First-principles data

film of SiO2(001) [I-42d] on cubic Tl2PtCl6(100) / r²SCAN+rVV10 / ideal work of separation: 0.935 J/m^2 / shortest interfacial contact distance: 2.14 Å / interface dipole barrier: 2.31 eV
I41md TaP(101) on Pmc21 ScAlN2(100) [wurtzite (11-20)], fit 2 / r²SCAN+rVV10 (remark: this method failed a lab check: work of separation) / ideal work of separation: 2.58 J/m^2
film of orthorhombic YSi(010) on D03-ordered Fe3Al(110) / r²SCAN+rVV10 / ideal work of separation: 2.19 J/m^2 / shortest interfacial contact distance: 2.89 Å / contact potential difference: -2.25 eV
film of rhombohedral RbSmS2(0001) on hexagonal MoTe2(0001) / r²SCAN+rVV10 / ideal work of separation: 0.219 J/m^2 / shortest interfacial contact distance: 3.69 Å / interface dipole barrier: -2.23 eV
film of rhombohedral Sr2NI(0001) on hexagonal MoTe2(0001) / r²SCAN+rVV10 / ideal work of separation: 0.159 J/m^2 / shortest interfacial contact distance: 3.89 Å / interface dipole barrier: -0.0942 eV
Fm-3m CdF2(110) on I-42d CuGaS2(110) / r²SCAN+rVV10 / ideal work of separation: 1.12 J/m^2 / shortest interfacial contact distance: 1.86 Å / interface dipole barrier: -1.19 eV
Pm-3m TiRu(110) on Pnma CaTiO3(001), fit 2 / r²SCAN+rVV10 (remark: this method failed a lab check: work of separation) / ideal work of separation: 2.43 J/m^2
film of rhombohedral Bi3Se4(0001) on orthorhombic CrB(021) / r²SCAN+rVV10 / ideal work of separation: 3.09 J/m^2 / shortest interfacial contact distance: 2.33 Å / contact potential difference: -0.110 eV
film of cubic CdS(110) on tetragonal SrO2(001) / r²SCAN+rVV10 / ideal work of separation: 0.364 J/m^2 / shortest interfacial contact distance: 2.63 Å / interface dipole barrier: 0.762 eV
film of hexagonal perovskite Ba5Ta4O15(0001) on hexagonal GaN(11-20) / r²SCAN+rVV10 / ideal work of separation: 0.717 J/m^2 / shortest interfacial contact distance: 2.04 Å / interface dipole barrier: -2.69 eV
film of cubic PtAl(100) on hexagonal Co(10-10) / r²SCAN+rVV10 / ideal work of separation: 3.13 J/m^2 / shortest interfacial contact distance: 2.36 Å / contact potential difference: -0.237 eV
film of orthorhombic AlInN2(110) [wurtzite (10-10)] on rhombohedral RbDyS2(11-20) / r²SCAN+rVV10 / ideal work of separation: 1.30 J/m^2 / shortest interfacial contact distance: 2.30 Å / interface dipole barrier: 0.652 eV